## AlMe2(OiPr) adsorbed on Si(100)-(2×1), with one H on each dimer atom, coverage 0.85 per nm², reacted: its O on 1 Si, its Al on 1 Si, inserted into a surface bond, and in the surface 1 Si-Si bond opened
ωB97M-V//r2SCAN+rVV10 results
remark: not checked against measurements; counts from the monomer, though the vapour can be largely dimers; other products may be lower
reactive adsorption energy from the gas (negative if exothermic): -1.16 eV

## Sb(NMe2)3 adsorbed on α-cristobalite SiO2(101) with 4.9 single silanols per nm², coverage 0.61 per nm², reacted: SbC6H19N3 (with H from the surface, on O)
r2SCAN+rVV10 results
remark: this method missed its lab check; other products may be lower
reactive adsorption energy from the gas (negative if exothermic): -1.32 eV

## acetone adsorbed on hydroxylated anatase TiO2(001), with 4.7 terminal OH per nm², coverage 0.78 per nm², reacted: C3H7O2 (with OH from the surface, on Ti)
RPBE-D3//r2SCAN+rVV10 results
remark: not checked against measurements; the real surface's reconstruction is left out; other products may be lower
reactive adsorption energy from the gas (negative if exothermic): -0.61 eV

## MeSH adsorbed on W(110), with half a layer of O in threefold hollows (2×1), coverage 0.88 per nm², reacted: split into CH3S (on W) and H (on W), 1 S-H bond opened
rev-vdW-DF2 results
remark: not checked against measurements; other products may be lower
reactive adsorption energy from the gas (negative if exothermic): -2.24 eV

## atomic N adsorbed on hydroxylated monoclinic HfO2(-111), with 2.3 terminal OH, 2.3 bridging OH and 2.3 H2O per nm², coverage 0.76 per nm², reacted: NOH2 (with H2O from the surface, on Hf)
rev-vdW-DF2//r2SCAN+rVV10 results
remark: not checked against measurements; other products may be lower
reactive adsorption energy from the gas (negative if exothermic): -2.28 eV